formula  case  method  remark  result
gaseous PbS  name: lead monosulfide  ωB97M-V//ωB97X-D3(BJ)  not checked against measurements  ionization energy without geometry relaxation 8.97 eV; adiabatic IE 8.70 eV; EA (vertical) 1.00 eV; electron affinity E(optimized neutral) − E(optimized anion) 1.13 eV; VDE of the anion 1.20 eV
gaseous SnF3Br  name: bromotrifluorotin  B2GP-PLYP-D3(BJ)//ωB97X-D3(BJ)  not checked against measurements  ionization energy without geometry relaxation 12.25 eV; adiabatic IE 11.60 eV; EA (vertical) 1.48 eV; electron affinity E(optimized neutral) − E(optimized anion) 2.57 eV; VDE of the anion 3.86 eV
gaseous MoBr(CO)4  name: bromotetracarbonylmolybdenum  r2SCAN-D4//ωB97X-D3(BJ)  not checked against measurements  ionization energy without geometry relaxation 8.43 eV; EA (vertical) 3.19 eV; electron affinity E(optimized neutral) − E(optimized anion) 3.62 eV; VDE of the anion 3.82 eV
gaseous B(SiH3)Cl2  name: dichloro(silyl)borane  B2GP-PLYP-D3(BJ)//ωB97X-D3(BJ)  not checked against measurements  ionization energy without geometry relaxation 10.53 eV; adiabatic IE 9.62 eV; EA (vertical) 0.33 eV; electron affinity E(optimized neutral) − E(optimized anion) 0.73 eV; VDE of the anion 1.22 eV
gaseous SbH3  name: antimony trihydride  CCSD(T)//ωB97X-D3(BJ)  not checked against measurements  ionization energy without geometry relaxation 9.78 eV; adiabatic IE 9.22 eV
gaseous [NbCl5]2  name: niobium pentachloride dimer  PBE0-D3(BJ)//ωB97X-D3(BJ)  not checked against measurements  ionization energy without geometry relaxation 10.47 eV; adiabatic IE 9.58 eV; EA (vertical) 3.40 eV; electron affinity E(optimized neutral) − E(optimized anion) 3.71 eV; VDE of the anion 3.98 eV
gaseous Ga(SiMe3)Cl2  name: dichloro(trimethylsilyl)gallium  B2GP-PLYP-D3(BJ)//ωB97X-D3(BJ)  not checked against measurements  ionization energy without geometry relaxation 9.57 eV; adiabatic IE 8.77 eV; EA (vertical) 0.20 eV; electron affinity E(optimized neutral) − E(optimized anion) 1.14 eV; VDE of the anion 2.18 eV
gaseous HfCl2(NMe2)2  name: dichlorobis(dimethylamido)hafnium  PBE0-D3(BJ)//ωB97X-D3(BJ)  not checked against measurements  ionization energy without geometry relaxation 8.34 eV; adiabatic IE 7.65 eV; electron affinity E(optimized neutral) − E(optimized anion) 0.14 eV; VDE of the anion 1.13 eV
gaseous TiOI2  name: diiodooxotitanium  B2GP-PLYP-D3(BJ)//ωB97X-D3(BJ)  not checked against measurements  ionization energy without geometry relaxation 9.73 eV; adiabatic ionization energy (rearranged cation) 9.26 eV; electron affinity E(optimized neutral) − E(optimized anion) 2.56 eV
gaseous TaCl2Br3  name: tribromodichlorotantalum  r2SCAN-D4//ωB97X-D3(BJ)  not checked against measurements  ionization energy without geometry relaxation 9.80 eV; adiabatic ionization energy (rearranged cation) 9.27 eV; EA (vertical) 2.25 eV; electron affinity E(optimized neutral) − E(optimized anion) 2.47 eV; VDE of the anion 2.63 eV
gaseous Sn(OH)4  name: tetrahydroxotin  PBE0-D3(BJ)//ωB97X-D3(BJ)  not checked against measurements  ionization energy without geometry relaxation 11.15 eV; adiabatic IE 10.41 eV; EA (vertical) 0.34 eV; electron affinity E(optimized neutral) − E(optimized anion) 1.06 eV; VDE of the anion 2.69 eV
gaseous GeCl3(OMe)  name: trichloro(methoxy)germane  r2SCAN-D4//ωB97X-D3(BJ)  not checked against measurements  ionization energy without geometry relaxation 10.61 eV; adiabatic IE 10.01 eV; EA (vertical) 0.25 eV; electron affinity E(optimized neutral) − E(optimized anion) 1.76 eV; VDE of the anion 3.30 eV
gaseous RuMeF2  name: difluoro(methyl)ruthenium  PBE0-D3(BJ)//ωB97X-D3(BJ)  not checked against measurements  ionization energy without geometry relaxation 9.68 eV; EA (vertical) 1.64 eV; electron affinity E(optimized neutral) − E(optimized anion) 1.75 eV; VDE of the anion 1.88 eV
gaseous GeCl3(StBu)  name: (tert-butanethiolato)trichlorogermane  ωB97M-V//ωB97X-D3(BJ)  not checked against measurements  ionization energy without geometry relaxation 9.52 eV; adiabatic IE 9.11 eV; EA (vertical) 0.24 eV; electron affinity E(optimized neutral) − E(optimized anion) 1.56 eV; VDE of the anion 3.21 eV
gaseous FeOF2  name: difluorooxoiron  B2GP-PLYP-D3(BJ)//ωB97X-D3(BJ)  not checked against measurements; spin-contaminated; an electronic state is unsure  ionization energy without geometry relaxation 11.71 eV; EA (vertical) 3.76 eV
gaseous ReO2(OH)  name: hydroxodioxorhenium  B2GP-PLYP-D3(BJ)//ωB97X-D3(BJ)  not checked against measurements; spin-contaminated  ionization energy without geometry relaxation 9.91 eV
gaseous GaMe2(hfac)  name: (hexafluoroacetylacetonato)dimethylgallium  B2GP-PLYP-D3(BJ)//ωB97X-D3(BJ)  not checked against measurements  ionization energy without geometry relaxation 9.71 eV; adiabatic IE 8.97 eV; EA (vertical) 1.26 eV; electron affinity E(optimized neutral) − E(optimized anion) 1.87 eV; VDE of the anion 2.34 eV
gaseous W(CO)3  name: tricarbonyltungsten  CCSD(T)//ωB97X-D3(BJ)  not checked against measurements  ionization energy without geometry relaxation 8.19 eV; adiabatic IE 8.09 eV; EA (vertical) 1.78 eV; electron affinity E(optimized neutral) − E(optimized anion) 1.88 eV; VDE of the anion 1.89 eV
gaseous SeO2(OH)  name: hydroxodioxoselenium  r2SCAN-D4//ωB97X-D3(BJ)  not checked against measurements  ionization energy without geometry relaxation 11.09 eV; adiabatic IE 10.38 eV; EA (vertical) 3.09 eV; electron affinity E(optimized neutral) − E(optimized anion) 3.64 eV; VDE of the anion 3.85 eV
gaseous SnH3Cl  name: chlorotrihydridotin  CCSD(T)//ωB97X-D3(BJ)  not checked against measurements  ionization energy without geometry relaxation 11.14 eV; adiabatic IE 10.74 eV; electron affinity E(optimized neutral) − E(optimized anion) 0.50 eV; VDE of the anion 2.12 eV
gaseous IF5  name: iodine pentafluoride  ωB97M-V//ωB97X-D3(BJ)  not checked against measurements  ionization energy without geometry relaxation 13.08 eV; adiabatic IE 12.61 eV; EA (vertical) 0.50 eV; VDE of the anion 4.52 eV
gaseous NbMe4  name: tetramethylniobium  B2GP-PLYP-D3(BJ)//ωB97X-D3(BJ)  not checked against measurements  ionization energy without geometry relaxation 6.37 eV; adiabatic IE 6.09 eV; EA (vertical) 0.30 eV; electron affinity E(optimized neutral) − E(optimized anion) 0.66 eV; VDE of the anion 0.93 eV
gaseous Hthd  name: 2,2,6,6-tetramethyl-3,5-heptanedione (enol)  ωB97M-V//ωB97X-D3(BJ)  -  ionization energy without geometry relaxation 8.71 eV; adiabatic IE 8.31 eV
gaseous TaF4(OtBu)  name: (tert-butoxo)tetrafluorotantalum  r2SCAN-D4//ωB97X-D3(BJ)  not checked against measurements  ionization energy without geometry relaxation 11.03 eV; adiabatic ionization energy (rearranged cation) 9.31 eV; electron affinity E(optimized neutral) − E(optimized anion) 0.57 eV; VDE of the anion 1.76 eV